Simulation summary

Crystal  Theory  Remark  Result
Pt(111)–BaSO4(001) interface  r2SCAN+rVV10  this method failed a lab check: a work of adhesion's change between two substrates  W_sep 0.570 J/m2; work of adhesion W_ad (at most 2γ_metal) 0.568 J/m2; contact angle 137 degrees
BaNiO3(10-10) [P6_3/mmc]/SrMg2Sb2(0001) [P-3m1]  r2SCAN+rVV10  -  W_sep 1.02 J/m2; shortest interatomic distance across the interface 2.02 Å; interfacial dipole shift -1.59 eV
PrPt2(100) [Fd-3m]/Sr2Ru3O10(10-1) [C2/m]  r2SCAN+rVV10  -  W_sep 4.75 J/m2; shortest interatomic distance across the interface 2.12 Å; contact potential difference Φ(PrPt2) − Φ(Sr2Ru3O10) -2.72 eV
Hf5Al3N(0001) [P6_3/mcm]/Cu(100) [Fm-3m]  r2SCAN+rVV10  -  W_sep 3.59 J/m2; shortest interatomic distance across the interface 1.90 Å; contact potential difference Φ(Hf5Al3N) − Φ(Cu) -1.47 eV
Ti2Se(100) [Pnnm]/HgCdTe2(100) [P-4m2] [zincblende (110)]  r2SCAN+rVV10  this method failed a lab check: work of separation  W_sep 1.93 J/m2
InN(10-10) [P6_3mc]/BaTe2(101) [I4/mcm]  r2SCAN+rVV10  -  W_sep 1.36 J/m2; shortest interatomic distance across the interface 2.18 Å; interfacial dipole shift 0.471 eV
YSb(100) [Fm-3m]/TiC(100) [Fm-3m]  r2SCAN+rVV10  -  W_sep 1.38 J/m2; shortest interatomic distance across the interface 2.28 Å; contact potential difference Φ(YSb) − Φ(TiC) -0.477 eV
MnTiO3(0001) [R-3]/TlBiTe2(0001) [R-3m]  r2SCAN+rVV10  -  W_sep 0.453 J/m2; shortest interatomic distance across the interface 2.61 Å; interfacial dipole shift 0.198 eV
GaP(100) [F-43m]/RuS2(100) [Pa-3]  r2SCAN+rVV10  -  W_sep 1.61 J/m2; shortest interatomic distance across the interface 2.47 Å; interfacial dipole shift 0.0292 eV
CaHBr(001) [P4/nmm]/BP(110) [F-43m]  r2SCAN+rVV10  -  W_sep 0.201 J/m2; shortest interatomic distance across the interface 3.52 Å; interfacial dipole shift -0.0528 eV
AgAlTe2(101) [I-42d]/KAs(001) [P2_12_12_1]  r2SCAN+rVV10  -  W_sep 0.612 J/m2; shortest interatomic distance across the interface 2.55 Å; interfacial dipole shift 2.30 eV
Fm-3m Cu(111) on I4/mcm BaTe2(100)  r2SCAN+rVV10  this method failed a lab check: work of separation  W_sep 1.25 J/m2
Ti2AlC(0001) [P6_3/mmc]/SrHBr(001) [P4/nmm]  r2SCAN+rVV10  this method failed a lab check: work of separation  W_sep 0.980 J/m2
TiCoSb(110) [F-43m]/Sb2Se3(100) [Pnma]  r2SCAN+rVV10  -  W_sep 1.70 J/m2; shortest interatomic distance across the interface 2.38 Å; interfacial dipole shift -0.225 eV
Rh(110) [Fm-3m]/CdTe(110) [F-43m]  r2SCAN+rVV10  this method failed a lab check: work of separation  W_sep 2.31 J/m2
BiOBr(001) [P4/nmm]/PbTiO3(100) [Pm-3m], lattice match 2  r2SCAN+rVV10  -  W_sep 0.315 J/m2; shortest interatomic distance across the interface 3.13 Å; interfacial dipole shift -0.124 eV